Simulation summary

orthorhombic Rb$_3$IO$_4$ (Imm2, orthorhombic)
functional: r²SCAN shifted to the HSE06 gap
refractive index at 589 nm (along a): 1.76
refractive index at 589 nm (along b): 1.85
refractive index at 589 nm (along c): 1.69

monoclinic Mn$_2$GeCl$_6$ (C2/m, monoclinic)
functional: r²SCAN+U+rVV10
distance to the next valence band of its spin: 0.05 eV

monoclinic EuGeBr$_4$ (C2, monoclinic)
functional: r²SCAN+rVV10
theoretical band gap: 0.5 eV

trigonal NiCuSb$_2$ (P$\bar{3}$m1, trigonal)
functional: r2SCAN
theoretical band gap: 0.0 eV

monoclinic Co$_2$(AsO$_4$)Cl (P2$_1$/m, monoclinic)
functional: r²SCAN+U
formation energy: -1.4 eV per atom

Cs2RbEuF6 (P21/c)
functional: r2SCAN
magnetisation: 0.31 T

rhombohedral Ca$_4$RhAg$_2$ (R$\bar{3}$m, rhombohedral)
functional: r2SCAN
mean Bader charge (Ca): 1.28 e
mean Bader charge (Rh): -1.78 e
mean Bader charge (Ag): -1.67 e

orthorhombic CH$_3$N$_2$ORb (Pbca, orthorhombic)
functional: r²SCAN+rVV10
energy above hull: 17 meV/atom
cohesive energy: 4.24 eV/atom
density: 2.68 g/cm³

orthorhombic K$_2$AgBi (Cmcm, orthorhombic)
functional: HSE06
theoretical least direct gap: 1.65 eV
theoretical band gap with spin-orbit coupling: 1.12 eV
theoretical least direct gap with spin-orbit coupling: 1.27 eV

hexagonal Ti$_3$Rh$_3$Ge$_2$Si (P$\bar{6}$2m, hexagonal)
functional: r2SCAN
shear modulus: 80.5 GPa
Young's modulus: 212 GPa
Poisson ratio: 0.32
density: 7.83 g/cm³
hydrostatic bulk modulus: 195 GPa
universal anisotropy index: 0.16

trigonal Sc$_2$Ir$_3$Zn (P$\bar{3}$m1, trigonal)
functional: r2SCAN
nearest neighbours (Sc–Ir): 2.64 Å
nearest neighbours (Ir–Zn): 2.70 Å

monoclinic Sr$_2$InRuO$_6$ (P2$_1$/c, monoclinic)
functional: r2SCAN
elastic constant (C44): 76.2 GPa
elastic constant (C55): 71.3 GPa
elastic constant (C66): 73.6 GPa
elastic constant (C15): -3.3 GPa
elastic constant (C25): 1.6 GPa
elastic constant (C35): -0.5 GPa